Simulation summary

G0W0+BSE run on Ba2HgO2Cl2 (C2/m) finished: binding energy of the lowest direct exciton = 1.617 eV, energy of the lowest bright exciton = 4.862 eV, refractive index at 589 nm with excitons = 1.968
HSE06+BSE run on Zr3GeO8 (I-42m), under biaxial strain of +2% in the (110) plane finished: binding energy of the lowest direct exciton = 0.612 eV, energy of the lowest bright exciton = 5.392 eV, refractive index at 589 nm with excitons = 2.238
HSE06+BSE run on HfZrSi2O8 (I-4), under biaxial strain of -2.4% in the (001) plane finished: binding energy of the lowest direct exciton = 0.903 eV, energy of the lowest bright exciton = 5.600 eV, refractive index at 589 nm with excitons = 2.078
HSE06+BSE run on KLaF4 (P4/mmm) (remark: doubtful) finished: binding energy of the lowest direct exciton = 2.371 eV, energy of the lowest bright exciton = 7.012 eV, refractive index at 589 nm with excitons = 1.574
HSE06+BSE run on AlB4N5 (I-4m2), at 2.5 GPa finished: binding energy of the lowest direct exciton = 0.383 eV, refractive index at 589 nm with excitons = 2.150
HSE06+BSE run on HfZrO4 (Pc) finished: binding energy of the lowest direct exciton = 0.587 eV, energy of the lowest bright exciton = 5.278 eV, refractive index at 589 nm with excitons = 2.300
HSE06+BSE run on CsRb2WO3F3 (R3) finished: binding energy of the lowest direct exciton = 3.190 eV, energy of the lowest bright exciton = 4.366 eV, refractive index at 589 nm with excitons = 1.704
HSE06+BSE run on RaAlO6I (P312) finished: binding energy of the lowest direct exciton = 1.580 eV, refractive index at 589 nm with excitons = 1.841